| Crystal | Symmetry | Functional | ΔH_f [eV atom⁻¹] |
|---|---|---|---|
| SrCuCrS3 | P21/m | GGA-PBEsol | -1.09 |
| Ga2TeS5 | P1, No. 1 | r²SCAN | -0.46 |
| MgHgS2 | Cm | r²SCAN | -0.92 |
| Rb2TiBr2Cl4 | I4/mmm, No. 139 | HSE | -1.86 |